Simulation summary

formula  space group  theory  remark  result
CsCuO  Ibca  hybrid DFT (HSE06)  -  lattice thermal conductivity κ_a at 300 K (Boltzmann transport, HSE06 hybrid functional) 0.33 W/m-K; lattice thermal conductivity κ_b at 300 K from HSE06 BTE calculations 0.47 W/m-K; HSE06 κ_ph(300 K) along the crystallographic c axis from the Peierls–Boltzmann equation 0.51 W/m-K; phonon MFP at 50% of cumulative κ_L at 300 K from the HSE06 Boltzmann transport equation 3.4 nm; Tr(κ_L)/3 of the isotope-pure crystal at 300 K from the phonon Boltzmann equation with HSE06 0.44 W/m-K; relative weight of the four-phonon channel in the scattering of phonons that carry heat, from HSE06-based Boltzmann transport at 300 K 24.5 %
LiAlSi7As2  #164  hybrid DFT (HSE06)  without scattering by electrons; metallic, and in good metals electrons carry most of the heat; the lattice part leaves out scattering by electrons, so may be too high  lattice thermal conductivity κ_a at 300 K (Boltzmann transport, HSE06 hybrid functional) 31.64 W/m-K; lattice thermal conductivity κ_b at 300 K from HSE06 BTE calculations 31.64 W/m-K; HSE06 κ_ph(300 K) along the crystallographic c axis from the Peierls–Boltzmann equation 3.42 W/m-K; Tr(κ_L)/3 of the isotope-pure crystal at 300 K from the phonon Boltzmann equation with HSE06 23.03 W/m-K; lattice thermal conductivity along the most conductive direction at 300 K from the Boltzmann transport equation with HSE06 31.64 W/m-K